Simulation summary

According to rev-vdW-DF2//r2SCAN+rVV10, the etch step O3(g) → O (on 1 Se) + O2 (near the surface, with no covalent bond to it) (O3 breaking its O-O bond) on monolayer WSe2 (1.51 nm² cell) (remark: not checked against measurements; its electronic state is in doubt) has a ΔE_rxn (separated reactants → product) of -1.02 eV.
According to RPBE//rev-vdW-DF2, HCOOH* → HCOO* + H* on Mo(321) precovered with 5.4 I/nm² (1.11 nm² cell) (remark: not checked against measurements; the layer rearranges into a higher form than its reference, and a lower one may exist) has a Δ_rE for separately adsorbed species of -1.32 eV.
At the r2SCAN+rVV10//rev-vdW-DF2 level, N2H4* → NH2NH* + H* on Ru(0001) with 1.3 1,5-cyclooctadiene molecules per nm² preadsorbed (1.59 nm² cell, cod: 1,5-cyclooctadiene) (remark: not checked against measurements) shows a Δ_rE for separately adsorbed species of -0.91 eV.
At the r2SCAN+rVV10 level, the etch step *TiF + *O + HF(g) + H2O(g) → *TiF-F + *O-H + H2O(g), where F is shared with Ti (HF splitting its H-F bond over TiF and O, with H2O as the proton's relay) on fluorinated TiO2(101) (anatase) bearing 5.2 terminal F/nm² and 5.2 bridging F/nm² (at a site with one Ti that starts bonded to O at 1.86, O at 1.93, O at 1.93, O at 1.96, O at 2.00 and F at 1.98 Å, 1.16 nm² cell) (remark: not checked against measurements; an adsorbed atom ends beneath the surface) shows a reaction energy E_rxn (separated reactants to separated products, best of the sites sampled) of 0.29 eV.
According to RPBE//rev-vdW-DF2, the surface reaction CH2CH2NH2_ads → CHCH2NH2_ads + H_ads on CoSi2(110), Co/Si termination (remark: not checked against measurements) has a Δ_rE for separately adsorbed species of 0.31 eV.
At the optB88-vdW//rev-vdW-DF2 level, the reaction SiH3CH3* → SiH2CH3* + H* on Si-terminated Mo3Si(110) precovered with 7.4 Br per nm² (1.35 nm² cell) (remark: not checked against measurements) shows a Δ_rE for separately adsorbed species of 0.65 eV.
According to RPBE//rev-vdW-DF2, the reaction CH3NH2* → CH3NH* + H* on Al/Ru-terminated RuAl(110) (remark: not checked against measurements) has a Δ_rE for separately adsorbed species of -0.02 eV.
According to HSE06-D3(BJ)//r2SCAN+rVV10, the etch step (*Ge)(*GeH)2GeH + Br2(g) → (*Ge)(*GeH)GeHBr + *GeHBr (Br2 breaking the Ge-Ge chain bond) on H-terminated Ge(110) (one H per surface Ge atom) (1.36 nm² cell) (remark: not checked against measurements) has a ΔE (separated reactants → product) of -1.28 eV and a ΔE_rxn (separated reactants → product, best site found) of -1.68 eV.
According to r2SCAN on r2SCAN+rVV10 geometries, the reaction Si-O + CH3OH → Si-OCH3 + H-O of one molecule with one Si-O bond in BPSG oxide with atomic ratios B/Si = 3/14 and P/Si = 2/14 (simulation cell Si28B6P4O75) (lowest found in a search over such bonds) (remark: the same calculation in r2SCAN+rVV10 missed its lab check on reaction energies; the glass is a bond-switching model) has an E(product) − E(empty glass) − E(free molecule) of -0.35 eV.
According to RPBE//rev-vdW-DF2, the reaction Al(C2H5)3Cl* + Cu* → Al(C2H5)2Cl* + Cu(C2H5)* on Al/Cu-terminated θ-CuAl2(101) (remark: this method puts whole depositions too far uphill) has a Δ_rE for separately adsorbed species of -0.36 eV.
At the RPBE//rev-vdW-DF2 level, the reaction H2O2* → 2 OH* on Rh(111) precovered with 1.9 (EtCp) per nm² (1.57 nm² cell) (remark: not checked against measurements) shows a Δ_rE for separately adsorbed species of -2.17 eV.
At the rev-vdW-DF2 level, CH3N(CH)CH(a) → CH3NCH(a) + CH(a) on the platinum (111) surface (remark: not checked against measurements) shows a Δ_rE for separately adsorbed species of -0.45 eV.
At the RPBE//rev-vdW-DF2 level, the reaction Ir(C2H4)2(Cp)* → Ir(C2H4)2* + (Cp)* on Ir(100) (remark: this method puts whole depositions too far uphill; a bond is so stretched that an adsorbate may be little more than its pieces) shows a Δ_rE for separately adsorbed species of -3.40 eV.
According to HSE06-D3(BJ)//r2SCAN+rVV10, the etch step (*Si)(*SiF)2SiF + F2(g) → (*SiF)2SiF2 + *SiF (F2 breaking the Si-Si back bond) on F-terminated Si(110) (one F per surface Si atom) (1.25 nm² cell) (remark: not checked against measurements) has a ΔE (separated reactants → product) of -7.04 eV.
According to rev-vdW-DF2, the reaction TiI2* + H* → TiI* + HI* on the Si/Ti-terminated Ti5Si3(0001) surface (remark: this method puts whole depositions too far uphill; the program warned about an electronic state) has a Δ_rE for separately adsorbed species of 2.89 eV.
At the optB88-vdW//rev-vdW-DF2 level, the reaction NH3* → NH2* + H* on Al-terminated D023-ZrAl3(110) (remark: not checked against measurements) shows a Δ_rE for separately adsorbed species of -0.92 eV.